Calculations on TiGe3C4 (R3m) with PET-OMat-S (machine-learned potential) yield a ΔEf of 0.28 eV/atom.
Calculations on ZrVMo (Imma) with HSE06 (remark: doubtful: it includes the strain energy of another functional's geometry) yield a ΔEf of -0.09 eV/atom.
With PBEsol+SOC, we obtain for Cs2HgPo2 (C2/m) (remark: doubtful: it includes the strain energy of another functional's geometry) a ΔEf of -0.58 eV/atom.
With PBEsol, we obtain for Nb2Cu3Ag (P-6m2) a ΔEf of 0.06 eV/atom.
Calculations on Hg3S2Se (P63mc) with PET-MAD-S 1.6 (machine-learned potential) yield a ΔEf of -0.23 eV/atom.
Calculations on ordered PtSe1.2Te0.8 (P3m1) with vdW-DF3-opt2 (remark: doubtful: it includes the strain energy of another functional's geometry) yield a ΔEf of -0.34 eV/atom.
With r2SCAN, we obtain for ordered In0.5Ga0.5P (R-3m) a ΔEf of -0.27 eV/atom.
With HSE06, we obtain for Ti6GaO (R-3) (remark: doubtful: it includes the strain energy of another functional's geometry) a ΔEf of -0.86 eV/atom.
With LDA, we obtain for Ti3S5Se (Cm) (remark: doubtful: it includes the strain energy of another functional's geometry) a ΔEf of -1.39 eV/atom.
With PBEsol, we obtain for Zn5SSe4 (I-4) a ΔEf of -0.70 eV/atom.
With r2SCAN, we obtain for ZrTiMoCu (F-43m) a ΔEf of -0.06 eV/atom.
Calculations on Cd2BeS2Te (I-4m2) with SevenNet-l3i5 (machine-learned potential) yield a ΔEf of -0.57 eV/atom.
With HSE06, we obtain for ordered Sc3Hf0.5Zr0.5Cu2 (I4/mmm) a ΔEf of -0.17 eV/atom.
Calculations on LaRhBiO6 (P312) with r2SCAN yield a ΔEf of -1.72 eV/atom.
With AM05, we obtain for Cu2Sn2AsBiSb2 (C2) (remark: doubtful: it includes the strain energy of another functional's geometry) a ΔEf of 0.10 eV/atom.
With r2SCAN, we obtain for CuAu2InSb2 (P-4m2) a ΔEf of 0.02 eV/atom.